Calculated properties

crystal & space group & case & method & remark & result \\
\hline
cubic BaPd$_3$S$_4$ & Pm-3n & - & DFT-HSE06 & - & calculated electronic band gap 0.00 eV \\
orthorhombic Zr$_2$Co$_2$Ga (112) surface & Immm & - & DFT-r2SCAN & on (112), with the saddle 0.40 eV below the gas & r2SCAN NH$_3$(g) dissociative chemisorption barrier 0.00 eV \\
HfZr3N4 & P-3m1 & - & DFT-r2SCAN & - & crystal density 8.80 g/cm^3; formation energy with respect to competing phases 0 meV/atom; cohesive energy 7.28 eV per atom; electronic density of states at the Fermi level N(E$_F$) 0.08 per eV per atom \\
orthorhombic CaMg$_4$Zn$_2$ & Cmmm & - & r2SCAN+rVV10 & - & modulus of rigidity (G) 18 GPa; Young's modulus (Y) 48 GPa \\
tetragonal LiAlGeSe$_4$ & I-4 & - & r2SCAN+rVV10 & - & atomic volume 24.3 A^3/atom \\
tetragonal Cd$_2$GeSe$_4$ & I-4 & - & G0W0 with spin-orbit coupling & - & calculated electronic band gap 2.05 eV \\
monoclinic Ti$_6$C$_5$ & C2/m & - & DFT-r2SCAN & - & crystal density 4.72 g/cm^3; formation energy with respect to competing phases -23 meV/atom; cohesive energy 7.00 eV per atom; electronic density of states at the Fermi level N(E$_F$) 0.27 per eV per atom \\
triclinic Ag$_{24}$TcP$_7$Te$_{32}$ & P1 & - & r2SCAN+rVV10 & - & atomic volume 28.9 A^3/atom \\
tetragonal La$_2$Ni$_4$ZnSi$_3$ & P-4m2 & - & DFT-r2SCAN & - & crystal density 6.75 g/cm^3; formation energy with respect to competing phases 6 meV/atom; cohesive energy 4.88 eV per atom; electronic density of states at the Fermi level N(E$_F$) 0.55 per eV per atom \\
tetragonal CGSe & P-4m2 & - & r2SCAN+rVV10 & - & magnetization M 0.00 μ_B/atom \\
tetragonal HfPd$_5$Si (112) surface & P4/mmm & - & DFT-r2SCAN & - & surface energy γ 1.67 J m-2 \\
cubic Sm$_3$Ni$_3$Sb$_4$ & I-43d & - & RPBE & - & adsorption energy of atomic hydrogen at the GGA-RPBE level -0.491 eV \\
TmMnO3 & Pnma & - & DFT-r2SCAN & - & atomic volume 10.9 A^3/atom \\
monoclinic Li$_{24}$Nb$_7$TcO$_{32}$ & Cm & - & DFT-r2SCAN & the magnetic order is undecided & magnetization M 0.03 μ_B/atom \\
monoclinic BaTi(AsO$_4$)$_2$ & C2/m & - & r2SCAN+rVV10 & - & calculated electronic band gap 3.04 eV \\
hexagonal YPt$_2$Sn & P6$_3$/mmc & neutral vacant yttrium site (Va$_{Y}$) & DFT-r2SCAN & - & vacancy-induced change in total magnetic moment 0.00 Bohr magnetons \\
Sc2FeIr5B2 & P4/mbm & (110) surface & DFT-r2SCAN & on (110), O nearest to Sc, H to Ir & DFT-r2SCAN reaction barrier for H$_2$O dissociation from the adsorbed molecular precursor 0.00 eV; transition-state energy E$_{TS}$ for dissociative adsorption of H$_2$O (r²SCAN) -1.166 eV \\
monoclinic LaAsP$_4$ (10-1) surface & P2$_1$/m & - & r2SCAN+rVV10 & - & surface energy γ 0.88 J m-2 \\
triclinic silver pyrotungstate & P-1 & - & DFT-r2SCAN & - & crystal density 7.68 g/cm^3; formation energy with respect to competing phases -7 meV/atom; cohesive energy 5.52 eV per atom \\
Zr3Si & P42/n & (121) surface & DFT-PBEsol & - & surface energy γ 2.09 J m-2 \\
hexagonal BaPd$_3$Al$_2$ & P6/mmm & - & DFT-r2SCAN & - & magnetization M 0.00 μ_B/atom \\
LiCrMo2O8 & P-1 & - & r2SCAN+U & - & magnetization M 0.00 μ_B/atom \\
hexagonal Ga$_4$SnC$_4$ & P6$_3$mc & - & the study of doping limits (r2SCAN, against HSE06's band edges) & - & CBM energy minus n-type Fermi-level pinning energy 1.64 eV; p-type pinning level E$_{pin}$ − E$_{VBM}$ -0.13 eV; larger of the n-type and p-type doping limits 1.64 eV \\
triclinic Be$_8$PbSn$_7$As$_{12}$P$_4$ (032) surface & P1 & - & DFT-r2SCAN & - & surface energy γ 0.87 J m-2 \\